{"formula": "Pm3Nb2N6", "sg": "I4/mmm, #139", "xc": "DFT (r2SCAN)", "remark": "4f moments left out", "net moment [μB/atom]": 0.00}
{"formula": "Dy2PdGa3", "sg": "Cm, #8", "xc": "DFT (r2SCAN)", "energy of formation [eV/atom]": -0.85}
{"formula": "Nd3Cu3Sb4", "sg": "I-43d, #220", "xc": "HSEsol", "density [g/cm³]": 8.25, "energy above competing phases [meV/atom]": -47}
{"formula": "NiAs-type scandium monotelluride", "xc": "r2SCAN+rVV10", "volume [Å³/atom]": 25.4}